Computed values

compound & symmetry & system & functional & result \\
\hline
VHI & P6$_{3}$/mmc & at 8 GPa & DFT-PBE & length of lattice vector a 4.555 Å; c 6.774 Å; ρ 4.880 g/cm³; mean nearest-neighbor separation 2.006 Å; shortest V–neighbor distance in the first coordination shell 1.694 Å; distance from V to its farthest first-shell neighbor 1.694 Å \\
HfZrTi$_{2}$Si$_{4}$ & Pmmm & at 5 GPa & DFT-r2SCAN & length of lattice vector a 3.728 Å; lattice constant b 4.384 Å; c 7.579 Å; ρ 6.405 g/cm³; mean nearest-neighbor separation 2.622 Å; shortest Ti–neighbor distance in the first coordination shell 2.586 Å \\
Sn$_{2}$PtS$_{5}$Se & Cm & (100) biaxial strain, ε = +1% & PBE+D3(BJ) & length of lattice vector a 18.86 Å; lattice constant b 3.714 Å; c 5.601 Å; ρ 5.685 g/cm³; mean nearest-neighbor separation 2.476 Å; shortest S–neighbor distance in the first coordination shell 2.389 Å \\
GeSi5 & I-4m2 & -1.5% biaxial strain in the (001) plane & DFT-PBE & length of lattice vector a 3.846 Å; c 16.73 Å; ρ 2.860 g/cm³; mean nearest-neighbor separation 2.368 Å; shortest Si–neighbor distance in the first coordination shell 2.360 Å; distance from Si to its farthest first-shell neighbor 2.401 Å \\
GeSi$_{2}$O$_{6}$ & C2 & - & DFT-PBEsol & length of lattice vector a 8.659 Å; lattice constant b 4.922 Å; c 5.506 Å; ρ 3.182 g/cm³; mean nearest-neighbor separation 1.639 Å; ∠(a, c) of the conventional cell 90.64 degrees \\
ReMn$_{5}$Pt$_{2}$ & P4/mmm & (001) biaxial strain, ε = -1.5% & DFT-PBE & length of lattice vector a 3.719 Å; c 7.443 Å; ρ 13.73 g/cm³; mean nearest-neighbor separation 2.622 Å; shortest Pt–neighbor distance in the first coordination shell 2.620 Å; distance from Pt to its farthest first-shell neighbor 2.641 Å \\
ordered Sn$_{0.5}$Si$_{0.5}$O$_{2}$ & F$\bar{4}$3m & - & DFT-PBEsol & length of lattice vector a 8.131 Å; ρ 2.605 g/cm³; mean nearest-neighbor separation 1.661 Å \\
IrPtSi4 & R-3m & at 2 GPa & DFT-PBEsol & length of lattice vector a 4.022 Å; c 19.77 Å; ρ 8.989 g/cm³; mean nearest-neighbor separation 2.445 Å; average nearest-neighbor distance at the 8-coordinate Pt site 2.485 Å \\